DFT results

Ti2PbO5 (space group #59), (100) surface plane, film thickness 7.4 Å / HSE06 hybrid DFT / E_vac − E_VBM: 6.64 eV
ThCs2H2S4 (space group #2), (110) surface plane, film thickness 9.8 Å / HSE12s / E_vac − E_VBM: 5.30 eV